{"compound": "GaP", "space_group": "F-43m", "system": "Si on Ga's site at the P core of the Lomer edge dislocation, Burgers vector 1/2⟨110⟩, line along ⟨110⟩, glide plane (001), core structure: 5/7 ring, one defect per 15.4 Å of line", "method": "DFT (r2SCAN)", "remark": "the crystal between the cell's cores is strongly sheared", "nearest-neighbor distance of Si at the dislocation core, charge state +1 [Å]": 2.21, "Löwdin charge on Si at the dislocation core in charge state +1 [e]": 0.49, "distance from the dislocation core center to the most stable site, q = +1 [Å]": 5.1, "excess Voronoi volume, in the undecorated dislocation core, of the lowest-energy site for defect charge +1 [%]": -8.8}
{"compound": "carborundum", "space_group": "#186", "system": "silicon on the carbon sublattice at the C core of a vacancy-type Frank partial, 4H, 1/4[0001] Burgers vector, ⟨11-20⟩ line, (0001) fault, lowest core configuration found, one defect per 12.3 Å of dislocation line", "method": "DFT (r2SCAN)", "nearest-neighbor distance of Si in bulk, q = 0 [Å]": 2.15, "Löwdin partial charge of Si in the bulk for the 0 charge state [e]": -0.21, "V_rel in bulk (charge state 0) [Å3]": 15.7}
{"compound": "BAs", "space_group": "F-43m", "system": "Si on B's site at the B core of the 30° Shockley partial, Burgers vector 1/6⟨112⟩, line along ⟨110⟩, glide plane (111), core structure: glide set, with its core atoms paired along the line, one defect per 13.5 Å of line", "method": "DFT (r2SCAN)", "nearest-neighbor distance of Si in bulk, q = +1 [Å]": 2.28, "Löwdin partial charge of Si in the bulk for the +1 charge state [e]": 0.28}